Formula & Case & Functional & Remark & Mean bond length of H2O bound to 1 cation (at the surface) [Å] & Mean Bader charge of H2O bound to 1 cation (at the surface) [e] \\
\hline
a free-standing (011) film of 8 cation layers cut from antipolar orthorhombic (Pbca) ZrO2 & indexed on a 10.1 × 5.3 × 5.1 Å cell, with 6 H2O taken up on each face per 74 Å² cell & r2SCAN+rVV10 & not checked against measurements & 2.31 & 0.00 \\